Calculated properties

* Os (P63/mmc), interstitial C (C_i) diffusion: r2SCAN+rVV10 on rescaled r2SCAN geometries (remark: the same calculation in r2SCAN missed its lab check on diffusivities) migration barrier for diffusion along [001] (without zero-point energy) 1.41 eV, migration barrier for diffusion along [001] (with zero-point energy from r2SCAN) 1.40 eV
* breaking of the boron–oxygen bond of B(OH)2–OSi(OH)3, a molecular model of borosilicate glass, by H3PO4 together with the H3O⁺ ion in water, 3 further explicit waters, etchant at 1 mol/L, its parts already together, associative path: ωB97M-V/SMD//B3LYP-D4 (remark: this method missed its lab check) Gibbs energy barrier at 25 °C (largest rise from the reactants or any minimum reached first) 63.0 kJ/mol, log10 of the Eyring rate per bond in s⁻¹ (25 °C, 1 mol/L of preassociated etchant) 1.7
* fourth transition state in the aqueous cleavage of the Si-N bond of SiF3-NHSi(NH2)3 (a cluster model of silicon nitride) by HF2⁻, 3 further explicit waters, etchant at 1 mol/L, associative path; at this point: Si-N breaks: B3LYP-D4/C-PCM Si-N distance (bond to the leaving group) 3.283 Å, magnitude of the imaginary frequency 82 cm-1
* HfZrO4 (Pc), Y on Zr's site next to a vacancy of O, polar orthorhombic phase, Hf and Zr in alternate (001) planes, charge +2, spin 1/2, on the O site with 1 Hf and 2 Zr at a mean 2.11 Å, about C1 symmetry, nucleus: O with 2 Hf at 2.06 to 2.34 Å, 1 Zr at 2.18 Å and 1 O at 2.30 Å, 2.3 Å from the atom with the most spin: HSE06 net p spin on the atom (in its PAW sphere) 0.326 electrons
* bare Ta(110), reaction Co(C5H5)(CO)* → Co(C5H5)* + CO* (further dissociation; following CoCp(CO)2 → Co(C5H5)(CO)* + CO*; the grafted Co is bonded to four Ta of the surface), 1.23 nm² cell: rev-vdW-DF2//r2SCAN+rVV10 (remark: not checked against measurements) reaction energy -0.08 eV
* ZnO (P63mc) with Bi on 2.78% of the Zn sites (1.2×10²¹ cm⁻³), periodic array of neutral dopants, at the undoped r2SCAN lattice, no spin-orbit coupling: LAK on r2SCAN geometries (remark: the same calculation in HSE06 missed its lab check) optical effective mass along c (undoped host with as many electrons in rigid bands) 0.458 m_e, optical effective mass perpendicular to c (undoped host with as many electrons in rigid bands) 0.475 m_e
* aqueous Ge(SiH3)(OH)2-SiH3 + OH⁻ reaction (Ge–Si cleavage, SiGe cluster model), 1 further explicit water, etchant at 1 mol/L, associative path: DLPNO-CCSD(T)/CBS//B3LYP-D4 plus ωB97M-V/SMD solvation (remark: this method missed its lab check; with so few waters the separated reactants lie too high, so the etchant seems too reactive) Gibbs energy of the reactant complex relative to the separated reactants (25 °C) -14.4 kJ/mol, Gibbs energy of the first transition state relative to the separated reactants (Ge-O forms and H transfer, 25 °C) 18.0 kJ/mol, Gibbs energy of the first intermediate relative to the separated reactants (adduct, 25 °C) 11.5 kJ/mol, Gibbs energy of the second transition state relative to the separated reactants (Ge-Si breaks, 25 °C) 56.7 kJ/mol, Gibbs energy of the second intermediate relative to the separated reactants (with the bond broken and a new group on the center, 25 °C) 46.4 kJ/mol, Gibbs energy of the third transition state relative to the separated reactants (H transfer, 25 °C) 54.2 kJ/mol
* MoCp(CO)2(NO) adsorbed on Mo(321) precovered with 10.8 H per nm², 1.67 nm² cell: rev-vdW-DF2 (remark: this method missed its lab check on clean surfaces; an adsorbed state may be short-lived; it may split as it lands) change in adsorption energy from the clean surface (positive if weaker) 1.53 eV
* Rh(acac)(CO)2(a) → Rh(CH3C(O)CHC(CH2)O)(CO)2(a) + H(a) over Rh(211) with 7.9 nm⁻² of preadsorbed NH, 1.78 nm² cell, acac: acetylacetonate: r2SCAN+rVV10//rev-vdW-DF2 (remark: the same calculation in rev-vdW-DF2 missed its lab check on clean surfaces' barriers; the slab's lower magnetic state isn't used) activation barrier from the adsorbed reactant 1.39 eV, energy of the transition state relative to the gas-phase reactant -0.86 eV
* cubic rocksalt (B1) ZnS with 41.7% magnesium substitution on the cation sublattice, stress-free, one quasi-random Zn28Mg20S48 cell: r2SCAN+rVV10 (remark: this method missed its lab check) energy relative to the wurtzite phase 278.9 meV per formula unit
* β-Si3N4(0001) with 6.0 NH2 and 6.0 NH per nm², etch step (*N)2SiF2 + HCl(g) + NH3(g) → (*N)SiClF2 + *NH + NH3(g) (HCl breaking the Si-N back bond, with NH3 as the proton's relay; once the site has reacted with 1 HF; the site also has a dative bond to *NH2), 1.50 nm² cell: HSE06-D3(BJ)//r2SCAN+rVV10 (remark: other bonds change too) theoretical gap of the thin slab with its surface states (after the step, with any gaseous product gone) 4.44 eV, highest occupied level of the slab (after the step, with any gaseous product gone, relative to vacuum) -5.36 eV, lowest unoccupied level of the slab (after the step, with any gaseous product gone, relative to vacuum) -0.93 eV
* O_i near the a-SiO2/a-InGaZnO4 interface, 1.2 Å into the amorphous InGaZnO4 from interface 1, bonded to 1 In + 1 O at charge +2, bonded to 2 Ga + 1 In at charge -2, Fermi level at the VBM of amorphous InGaZnO4, against O2 molecules: r²SCAN (remark: one site in one model; not checked against measurements) formation energy (charge +1) 0.76 eV, formation energy (charge -1) 2.38 eV